DFT results

crystal & system & functional & remark & ²⁹Si principal hyperfine coupling constant (smallest in magnitude) [MHz] & intermediate-magnitude principal value of the ²⁹Si hyperfine tensor [MHz] & largest-magnitude principal component of A(²⁹Si) [MHz] \\
\hline
diamond cubic silicon & complex formed by the H interstitial and a vacancy, charge 0, spin 1/2, about Cs symmetry, nucleus: Si with 4 Si at 2.35 to 2.36 Å, 3.81 Å from the atom with the most spin, mean of 2 alike & HSE06 & the isotropic part lacks core polarization & -24.0 & -25.0 & -39.0 \\